Calculated properties

| formula | space group | case | theory | computed band gap [eV] |
|---|---|---|---|---|
| PdLaGeP(100) | No. 129 | 6.2 Å thin film | PBEsol | 0.0 |
| VK₂Br₆(001) | No. 12 | 11.8 Å thin film | HSE06 | 1.9 |
| TiY₈ | - | slab cut parallel to the (100) plane, ≈10-Å-thick layer, film plane {110} in the underlying cubic frame, outermost Y exchanged for Sc | HSE06 | 0.0 |
| ordered Zr₀.₈Ti₀.₂In(110) | No. 123 | 8.7 Å thin film | HSE06 | 0.0 |
| V8Pd | I4/mmm | - | PBEsol | 0.0 |
| AlGa₂Y₆(10-10) | No. 189 | 13.5 Å thin film | HSE12s | 0.0 |
| Tl₃Sr(111) | No. 221 | 14.1 Å thin film | HSE06 | 0.0 |
| W₅V₃(110) | No. 123 | 8.7 Å thin film | PBEsol | 0.0 |
| W₄Ti₃(0001) | No. 166 | 6.3 Å thin film | LDA | 0.0 |
| WNbTe₄ | No. 8 | - | vdW-DF2 | 0.0 |
| MgSnO2 | Pmm2 | sheet, 1 layer | r2SCAN+rVV10 | 2.7 |
| ZnAu₈Hf₂(001) | No. 71 | 19.0 Å thin film | HSE06 | 0.0 |